Q: What does EAM (force field) give for α-Zr [P6_3/mmc] ((10-10) biaxial strain, ε = +1.5%) (remark: without LO-TO splitting)?
A: The highest optical phonon frequency at Γ is 181 1/cm.

Task: estimate the GW (G0W0@PBE) result for monoclinic ordered GeS0.5Se0.25Te0.25 [Pm].
Answer: calculated E_gap 0.88 eV